Simulation summary

r²SCAN gives ordered SrIn0.5Al3.5 (space group #115) a lightness (L*) of 82, an a* value of 1, a CIE 1976 b* coordinate of -4 and a chroma (C*_ab) of 5.
r²SCAN predicts that YCu2GaGe (space group #129) has a real part of the dielectric function at 633 nm of 0.98 and an imaginary part of the dielectric constant at a wavelength of 633 nm of 13.